Calculated properties

[HSE06] Ga2Cr2S5 in #194: computed band gap Eg = 0.00 eV
[GW (G0W0 from r2SCAN)] HgZn5Se2Te4 in P3m1: computed band gap Eg = 0.80 eV
[rSCAN] Al3BNP3 in Cm: orientationally averaged effective hole mass (harmonic average) = 0.362 mₑ
[MS-B86bl] Pb3MgS4 in P4/mmm: me* = 0.17 mₑ
[PBEsol] Ni4CoPd2 in #44, at the lattice parameters of Fe2CoNi4: magnetic moment per atom = 0.70 μ_B/atom
[PBEsol] Ir6TiHf2Sc3 in #65: mean atomic volume = 16.3 Å3/atom
[SevenNet-l3i5 (machine-learned potential)] Ba2Mg6PbSi2 in Cm: minimum optical phonon frequency ω_min at the Γ point (imaginary modes negative) = 41.40 cm-1
[PBEsol] SnCuNi2 in #123: bulk modulus B = 173 GPa
[HSE06] AlB2-type CrB2: magnetic moment per atom = 0.77 μ_B/atom
[PET-MAD-S 1.6 (machine-learned potential)] CdCu7 in #225, at a pressure of 5 GPa: mean atomic volume = 12.1 Å3/atom
[PBEsol] Ag3ZnCu2La6 in #107, at the lattice parameters of Y6Cu2ZnAg3: average nearest-neighbor distance ⟨dNN⟩ = 3.019 Å, average distance from the La site to its first coordination shell = 3.199 Å
[MS0] Sc8C2N2Se3S in #12, -1.5% (001) biaxial strain: electronic density of states near the Fermi level (within about 0.4 eV) = 0.259 states/eV per atom
[r2SCAN] W3CrTa4N4 in #107: electronic density of states near the Fermi level (within about 0.4 eV) = 0.285 states/eV per atom
[r2SCAN] Zn3Pt4Mn in #47: length of lattice vector a = 3.506 Å, length of lattice vector b = 4.052 Å, lattice constant c = 8.078 Å, mass per unit volume = 14.92 g/cm^3, average nearest-neighbor distance ⟨dNN⟩ = 2.670 Å
[HSE06] Al4In3As4P3 in #160: computed band gap Eg = 1.47 eV
[HSE06+D3] C16H10HgN4S4 in #5, -2.4% (001) biaxial strain: computed lowest direct bandgap = 3.485 eV